DFT results

With LAK on r2SCAN geometries, we obtain for an O atom (bonded to 1 In, 1 Ga and 1 Zn; 2.82 Å from the defect) at an O vacancy (charge 0; the missing O was bonded to 2 In and 1 Ga; nearest metals In at 1.7 Å, Ga at 1.7 Å, In at 1.8 Å, Zn at 3.4 Å and In at 3.8 Å) in amorphous InGaZnO4 of low density (4.75 g/cm³) (remark: such values missed their lab check; a learned potential made the glass) a ¹⁷O NMR quadrupolar coupling parameter C_Q of 4.79 MHz.